Sn4Cd4S4TeSe3 (Fmm2, orthorhombic) was studied in DFT-PBEsol, where its ΔH_mix relative to SnCdSSe (Pmmn) and SnCdSTe (Pmmn) equals 4.250 meV atom⁻¹.